DFT results

| crystal | space group | case | theory | electronic DOS in a window of about ±0.2 eV centered on the Fermi energy [states/eV per atom] |
|---|---|---|---|---|
| Mg2YPd4Al | R-3m | (10-10) surface, 5.2 Å film | DFT (r2SCAN) | 0.430 |